Calculated properties

Q: What does PET-MAD-S 1.6 (machine-learned potential) give for a neutral Sc-on-Al antisite in Sc2IrAl [P4/mmm] (32-atom cell, from the pure elements)?
A: The defect formation energy is 1.47 eV.

Q: What does MACE-MPA-0 (machine-learned potential) give for a neutral vacancy on the silicon sublattice (V_Si) (6-fold site) in Pt2PdSi4 [R-3m, no. 166] (28-atom cell, from the pure elements)?
A: The defect formation energy is 0.85 eV.

Q: What does DFT-r2SCAN give for a neutral As interstitial in Sc4PAsSb2 [P2/m] (32-atom cell, from the pure elements)?
A: The defect formation energy is 2.44 eV.

Task: estimate the rev-vdW-DF2 result for a neutral sulfur-on-selenium antisite defect (S_Se) (site 2 of 5) in Mo4S2Se5Te [P3m1, no. 156] (36-atom cell, from the pure elements).
Answer: defect formation energy -0.53 eV

Task: estimate the DFT-HSE06 result for a neutral vacancy on the francium sublattice (V_Fr) (6-fold site) in Fr3LuF6 [I4/m, no. 87] (30-atom cell, from the pure elements) (remark: doubtful: it includes the strain energy of another functional's geometry).
Answer: defect formation energy 7.09 eV

Task: estimate the DFT (LDA) result for neutral interstitial hydrogen (H_i) in RbTl3I4 [Cmmm, no. 65] (32-atom cell, from the pure elements) (remark: doubtful: it includes the strain energy of another functional's geometry).
Answer: defect formation energy 1.82 eV

Task: estimate the DFT-HSE06 result for a neutral vacancy on the carbon sublattice (V_C) (site 3 of 4) in Zr3Ta5C8 [C2/m, no. 12] (48-atom cell, from the pure elements) (remark: doubtful: it includes the strain energy of another functional's geometry).
Answer: defect formation energy 0.46 eV

Task: estimate the DFT-HSE06 result for a neutral vacancy on the palladium sublattice (v_Pd) (next to 8 Pd, 2 Pt and 2 V) in VPt2Pd6 [Fmmm, no. 69] (27-atom cell, from the pure elements) (remark: doubtful: it includes the strain energy of another functional's geometry).
Answer: defect formation energy 1.34 eV

Q: What does SCAN+rVV10 give for a neutral Al vacancy (site 5 of 6) in GaAl6N3P4 [R3m] (42-atom cell, from the pure elements) (remark: doubtful: it includes the strain energy of another functional's geometry)?
A: The defect formation energy is 3.61 eV.

Task: estimate the r2SCAN+rVV10 result for a neutral vacancy on the platinum sublattice (V_Pt) (site 1 of 3) in Pt3SnSeS7 [Cm, no. 8] (24-atom cell, from the pure elements).
Answer: defect formation energy 3.92 eV

Q: What does DFT-r2SCAN give for neutral interstitial boron (B_i) in CaLaCo4P4 [P4/mmm, no. 123] (40-atom cell, from the pure elements)?
A: The defect formation energy is 0.94 eV.

Q: What does vdW-DF2 give for a neutral Pd vacancy in SrPdZnGa2 [I-4m2] (25-atom cell, from the pure elements) (remark: doubtful: it includes the strain energy of another functional's geometry)?
A: The defect formation energy is 1.00 eV.

Q: What does DFT (LDA) give for a neutral Si vacancy in Mo2SiGe3 [Cm] (36-atom cell, from the pure elements) (remark: doubtful: it includes the strain energy of another functional's geometry)?
A: The defect formation energy is 2.55 eV.

Q: What does PET-MAD-S 1.6 (machine-learned potential) give for a neutral Al vacancy (site 3 of 3) in In3GaAl3As7 [Imm2] (28-atom cell, from the pure elements)?
A: The defect formation energy is 4.18 eV.

Q: What does DFT-PBEsol give for a neutral vacancy on the platinum sublattice (V_Pt) in PtPdAgB [R3m, no. 160] (28-atom cell, from the pure elements)?
A: The defect formation energy is 1.47 eV.

Task: estimate the DFT-HSE06 result for a neutral vacancy on the antimony sublattice (V_Sb) in Th3Sb4 [I-43d, no. 220] (28-atom cell, Sb-rich) (remark: doubtful: it includes the strain energy of another functional's geometry).
Answer: defect formation energy 3.03 eV

Task: estimate the DFT-PBEsol result for a neutral Ga-on-Sn antisite in Ag2GaSnSe4 [I-4] (40-atom cell, from the pure elements).
Answer: defect formation energy -0.96 eV

Q: What does r2SCAN+D3(BJ) give for a neutral niobium-on-tellurium antisite defect (Nb_Te) (site 2 of 3) in HfNbSeTe3 [Pm, no. 6] (24-atom cell, from the pure elements)?
A: The defect formation energy is 3.30 eV.

Q: What does SG4 give for a neutral vacancy on the titanium sublattice (V_Ti) (site 1 of 5) in Ti12PtIn3 [P4/mmm, no. 123] (32-atom cell, from the pure elements) (remark: doubtful: it includes the strain energy of another functional's geometry)?
A: The defect formation energy is 1.43 eV.

Q: What does DFT-r2SCAN give for a neutral Sc interstitial in Sc5CO5 [C2/m] (33-atom cell, from the pure elements)?
A: The defect formation energy is -0.69 eV.

Task: estimate the DFT-PBEsol result for a neutral vacancy on the titanium sublattice (V_Ti) (site 1 of 2) in Ti3Ta3Ge4 [C2, no. 5] (30-atom cell, from the pure elements).
Answer: defect formation energy 3.12 eV

Q: What does r2SCAN+D3(BJ)-ATM give for a neutral zinc-on-tin antisite defect (Zn_Sn) in Mg3ZnSn2O8 [Imm2, no. 44] (28-atom cell, from the pure elements)?
A: The defect formation energy is 4.65 eV.

Q: What does DFT-r2SCAN give for a neutral vacancy on the copper sublattice (V_Cu) in Ag7Cu [P4/mmm, no. 123] (32-atom cell, Cu-rich)?
A: The defect formation energy is 0.39 eV.

Q: What does r2SCAN+SOC give for a neutral vacancy on the carbon sublattice (V_C) (next to 5 Nb and 1 Ti) in TiNb4TaC6 [P1, no. 1] (36-atom cell, from the pure elements) (remark: doubtful: it includes the strain energy of another functional's geometry)?
A: The defect formation energy is 0.33 eV.

Q: What does DFT-HSE06 give for neutral interstitial nitrogen (N_i) in Sc3Ag4Ge2 [P31m, no. 157] (27-atom cell, from the pure elements) (remark: doubtful: it includes the strain energy of another functional's geometry)?
A: The defect formation energy is -0.25 eV.

Q: What does DFT-PBEsol give for a neutral vacancy on the chlorine sublattice (V_Cl) (1-fold site) in K2NbCl6 [P4/mnc, no. 128] (36-atom cell, from the pure elements)?
A: The defect formation energy is 2.89 eV.

Task: estimate the PET-OMat-S (machine-learned potential) result for a neutral vacancy on the selenium sublattice (V_Se) (site 3 of 4) in Ta3ReSe8 [Imm2, no. 44] (24-atom cell, from the pure elements) (remark: doubtful: it includes the strain energy of another functional's geometry).
Answer: defect formation energy 2.63 eV

Task: estimate the DFT-PBEsol result for a neutral Ga vacancy (site 3 of 5) in InGa5AlP7 [Imm2] (28-atom cell, from the pure elements).
Answer: defect formation energy 4.21 eV

Task: estimate the PET-MAD-S 1.6 (machine-learned potential) result for a neutral vacancy on the tin sublattice (V_Sn) (3-fold site) in PbCdSn2S4 [Pm, no. 6] (32-atom cell, from the pure elements) (remark: doubtful: it includes the strain energy of another functional's geometry).
Answer: defect formation energy 0.73 eV

Task: estimate the DFT-r2SCAN result for a neutral beryllium-on-molybdenum antisite defect (Be_Mo) in Be12Mo [I4/mmm, no. 139] (52-atom cell, Mo-rich).
Answer: defect formation energy 3.09 eV

Task: estimate the MACE-MPA-0 (machine-learned potential) result for a neutral phosphorus interstitial (P_i) in LiSrP [P63/mmc, no. 194] (24-atom cell, from the pure elements).
Answer: defect formation energy 0.76 eV

Q: What does DFT-PBEsol give for neutral interstitial copper (Cu_i) in CdZn5S5Se [R3, no. 146] (24-atom cell, from the pure elements)?
A: The defect formation energy is 2.59 eV.